crystal, method, remark, thermochemical reaction threshold ΔE(0 K) [eV]
electron-attachment-induced fragmentation of vapor-phase GeH2FCl into GeH2Cl⁻ and neutral F, PBE0-D3(BJ)//ωB97X-D3(BJ), not checked against measurements, 2.97
CClI2⁺ formation from gas-phase CHClI2 (e⁻ + CHClI2 → CClI2⁺ + H + 2e⁻), PBE0-D3(BJ)//ωB97X-D3(BJ), -, 11.34
dipolar dissociation (DD) channel e⁻ + OsOCl4 → Cl⁻ + [OsOCl3]⁺ + e⁻ (gas phase), r²SCAN-D4//ωB97X-D3(BJ), not checked against measurements, 7.80
gas-phase dissociative electron attachment e⁻ + CuCp(OH2) → Cu(OH2)⁻ (as loosely held pieces) + Cp, ωB97M-V//ωB97X-D3(BJ), not checked against measurements, 1.70
electron-attachment-induced fragmentation of vapor-phase AsOI2 into AsOI⁻ and neutral I, r²SCAN-D4//ωB97X-D3(BJ), not checked against measurements, -1.36
the gas-phase dissociative ionization e⁻ + MoMeF4 → MoF4⁺ + CH3 + 2 e⁻, ωB97M-V//ωB97X-D3(BJ), not checked against measurements, 11.38
electron-induced dipolar dissociation of gaseous HfCl(NH2) into HfCl⁺ and NH2⁻, ωB97M-V//ωB97X-D3(BJ), not checked against measurements; the spin-orbit correction may lower a closed shell slightly too much; spin-contaminated, 10.86
gas-phase dissociative electron attachment e⁻ + ScCl2(SMe) → ScCl2⁻ + SMe, B2GP-PLYP-D3(BJ)//ωB97X-D3(BJ), not checked against measurements, 2.26